TiZrCa₂O₆ [P4/mmm] by revTPSS (remark: doubtful) → electron effective mass m* 0.67 mₑ
Hf₄Cd₃MgN₈ [C2] by r2SCAN → electron effective mass m* 0.48 mₑ